{"formula": "gaseous SnF2Cl2", "case": "name: dichlorodifluorotin", "xc": "binary-encounter-Bethe (BEB) theory on G0W0 levels//ωB97X-D3(BJ)", "remark": "not checked against measurements", "Maxwellian EII rate coefficient at kT_e = 2 eV [m³/s]": 8.6e-17, "Maxwellian EII rate coefficient at kT_e = 3 eV [m³/s]": 1.1e-15, "Maxwellian EII rate coefficient at kT_e = 5 eV [m³/s]": 1e-14, "Maxwellian EII rate coefficient at kT_e = 10 eV [m³/s]": 6.5e-14}
{"formula": "gaseous MoO2Cl2(NHMe2)", "case": "name: dichloro(dimethylamine)dioxomolybdenum", "xc": "binary-encounter-Bethe (BEB) theory on G0W0 levels//ωB97X-D3(BJ)", "remark": "not checked against measurements", "Maxwellian EII rate coefficient at kT_e = 2 eV [m³/s]": 3.7e-16, "Maxwellian EII rate coefficient at kT_e = 3 eV [m³/s]": 3.6e-15, "Maxwellian EII rate coefficient at kT_e = 5 eV [m³/s]": 2.6e-14, "Maxwellian EII rate coefficient at kT_e = 10 eV [m³/s]": 1.5e-13}
{"formula": "gaseous GaCp3", "case": "name: tris(cyclopentadienyl)gallium", "xc": "binary-encounter-Bethe (BEB) theory on G0W0 levels//ωB97X-D3(BJ)", "remark": "not checked against measurements", "Maxwellian EII rate coefficient at kT_e = 2 eV [m³/s]": 2e-15, "Maxwellian EII rate coefficient at kT_e = 3 eV [m³/s]": 1.2e-14, "Maxwellian EII rate coefficient at kT_e = 5 eV [m³/s]": 6.7e-14, "Maxwellian EII rate coefficient at kT_e = 10 eV [m³/s]": 3.1e-13}
{"formula": "gaseous WOS", "case": "name: oxosulfidotungsten", "xc": "binary-encounter-Bethe (BEB) theory on G0W0 levels//ωB97X-D3(BJ)", "remark": "not checked against measurements; a ground state's spin is unsure; spin-contaminated", "Maxwellian EII rate coefficient at kT_e = 2 eV [m³/s]": 5.7e-16, "Maxwellian EII rate coefficient at kT_e = 3 eV [m³/s]": 3.8e-15, "Maxwellian EII rate coefficient at kT_e = 5 eV [m³/s]": 2.1e-14, "Maxwellian EII rate coefficient at kT_e = 10 eV [m³/s]": 9.2e-14}
{"formula": "gaseous FeCpCl(CO)2", "case": "name: dicarbonylchloro(cyclopentadienyl)iron", "xc": "binary-encounter-Bethe (BEB) theory on G0W0 levels//ωB97X-D3(BJ)", "remark": "not checked against measurements", "Maxwellian EII rate coefficient at kT_e = 2 eV [m³/s]": 7.4e-16, "Maxwellian EII rate coefficient at kT_e = 3 eV [m³/s]": 5.2e-15, "Maxwellian EII rate coefficient at kT_e = 5 eV [m³/s]": 3.1e-14, "Maxwellian EII rate coefficient at kT_e = 10 eV [m³/s]": 1.6e-13}
{"formula": "gaseous Cl2O", "case": "name: dichlorine monoxide", "xc": "binary-encounter-Bethe (BEB) theory on G0W0 levels//ωB97X-D3(BJ)", "remark": "not checked against measurements", "Maxwellian EII rate coefficient at kT_e = 2 eV [m³/s]": 1.2e-16, "Maxwellian EII rate coefficient at kT_e = 3 eV [m³/s]": 1.2e-15, "Maxwellian EII rate coefficient at kT_e = 5 eV [m³/s]": 9e-15, "Maxwellian EII rate coefficient at kT_e = 10 eV [m³/s]": 5.1e-14}
{"formula": "gaseous BCl(NH2)", "case": "name: amidochloroboron", "xc": "binary-encounter-Bethe (BEB) theory on G0W0 levels//ωB97X-D3(BJ)", "remark": "not checked against measurements", "Maxwellian EII rate coefficient at kT_e = 2 eV [m³/s]": 2.7e-16, "Maxwellian EII rate coefficient at kT_e = 3 eV [m³/s]": 1.9e-15, "Maxwellian EII rate coefficient at kT_e = 5 eV [m³/s]": 1.2e-14, "Maxwellian EII rate coefficient at kT_e = 10 eV [m³/s]": 5.8e-14}
{"formula": "gaseous AlH3(thf)", "case": "name: trihydrido(tetrahydrofuran)aluminium", "xc": "binary-encounter-Bethe (BEB) theory on G0W0 levels//ωB97X-D3(BJ)", "remark": "not checked against measurements", "Maxwellian EII rate coefficient at kT_e = 2 eV [m³/s]": 4.2e-16, "Maxwellian EII rate coefficient at kT_e = 3 eV [m³/s]": 3.4e-15, "Maxwellian EII rate coefficient at kT_e = 5 eV [m³/s]": 2.2e-14, "Maxwellian EII rate coefficient at kT_e = 10 eV [m³/s]": 1.2e-13}
{"formula": "gaseous AlF(NH2)", "case": "name: amidofluoroaluminium", "xc": "binary-encounter-Bethe (BEB) theory on G0W0 levels//ωB97X-D3(BJ)", "remark": "not checked against measurements", "Maxwellian EII rate coefficient at kT_e = 2 eV [m³/s]": 2.6e-16, "Maxwellian EII rate coefficient at kT_e = 3 eV [m³/s]": 1.8e-15, "Maxwellian EII rate coefficient at kT_e = 5 eV [m³/s]": 1e-14, "Maxwellian EII rate coefficient at kT_e = 10 eV [m³/s]": 4.9e-14}
{"formula": "gaseous SnHMe3", "case": "name: hydridotrimethyltin", "xc": "binary-encounter-Bethe (BEB) theory on G0W0 levels//ωB97X-D3(BJ)", "remark": "not checked against measurements", "Maxwellian EII rate coefficient at kT_e = 2 eV [m³/s]": 3.7e-16, "Maxwellian EII rate coefficient at kT_e = 3 eV [m³/s]": 3.2e-15, "Maxwellian EII rate coefficient at kT_e = 5 eV [m³/s]": 2.1e-14, "Maxwellian EII rate coefficient at kT_e = 10 eV [m³/s]": 1.1e-13}
{"formula": "gaseous Mo(CO)3(PF3)", "case": "name: tricarbonyl(trifluorophosphine)molybdenum", "xc": "binary-encounter-Bethe (BEB) theory on G0W0 levels//ωB97X-D3(BJ)", "remark": "not checked against measurements", "Maxwellian EII rate coefficient at kT_e = 2 eV [m³/s]": 8.4e-16, "Maxwellian EII rate coefficient at kT_e = 3 eV [m³/s]": 5.1e-15, "Maxwellian EII rate coefficient at kT_e = 5 eV [m³/s]": 2.7e-14, "Maxwellian EII rate coefficient at kT_e = 10 eV [m³/s]": 1.3e-13}
{"formula": "gaseous ZrCl3Br", "case": "name: bromotrichlorozirconium", "xc": "binary-encounter-Bethe (BEB) theory on G0W0 levels//ωB97X-D3(BJ)", "remark": "not checked against measurements", "Maxwellian EII rate coefficient at kT_e = 2 eV [m³/s]": 3.2e-16, "Maxwellian EII rate coefficient at kT_e = 3 eV [m³/s]": 3.3e-15, "Maxwellian EII rate coefficient at kT_e = 5 eV [m³/s]": 2.4e-14, "Maxwellian EII rate coefficient at kT_e = 10 eV [m³/s]": 1.3e-13}
{"formula": "gaseous SiCl(NMe2)3", "case": "name: chlorotris(dimethylamino)silane", "xc": "binary-encounter-Bethe (BEB) theory on G0W0 levels//ωB97X-D3(BJ)", "remark": "not checked against measurements", "Maxwellian EII rate coefficient at kT_e = 2 eV [m³/s]": 9.6e-16, "Maxwellian EII rate coefficient at kT_e = 3 eV [m³/s]": 7e-15, "Maxwellian EII rate coefficient at kT_e = 5 eV [m³/s]": 4.4e-14, "Maxwellian EII rate coefficient at kT_e = 10 eV [m³/s]": 2.2e-13}
{"formula": "gaseous SrMe", "case": "name: methylstrontium", "xc": "binary-encounter-Bethe (BEB) theory on G0W0 levels//ωB97X-D3(BJ)", "remark": "not checked against measurements", "Maxwellian EII rate coefficient at kT_e = 2 eV [m³/s]": 4.3e-15, "Maxwellian EII rate coefficient at kT_e = 3 eV [m³/s]": 1.5e-14, "Maxwellian EII rate coefficient at kT_e = 5 eV [m³/s]": 4.6e-14, "Maxwellian EII rate coefficient at kT_e = 10 eV [m³/s]": 1.3e-13}
{"formula": "gaseous GaMe3(PMe3)", "case": "name: trimethyl(trimethylphosphine)gallium", "xc": "binary-encounter-Bethe (BEB) theory on G0W0 levels//ωB97X-D3(BJ)", "remark": "not checked against measurements", "Maxwellian EII rate coefficient at kT_e = 2 eV [m³/s]": 8.7e-16, "Maxwellian EII rate coefficient at kT_e = 3 eV [m³/s]": 6.4e-15, "Maxwellian EII rate coefficient at kT_e = 5 eV [m³/s]": 3.9e-14, "Maxwellian EII rate coefficient at kT_e = 10 eV [m³/s]": 2e-13}
{"formula": "gaseous SiCpF3", "case": "name: (cyclopentadienyl)trifluorosilane", "xc": "binary-encounter-Bethe (BEB) theory on G0W0 levels//ωB97X-D3(BJ)", "remark": "not checked against measurements", "Maxwellian EII rate coefficient at kT_e = 2 eV [m³/s]": 3.3e-16, "Maxwellian EII rate coefficient at kT_e = 3 eV [m³/s]": 2.6e-15, "Maxwellian EII rate coefficient at kT_e = 5 eV [m³/s]": 1.8e-14, "Maxwellian EII rate coefficient at kT_e = 10 eV [m³/s]": 1e-13}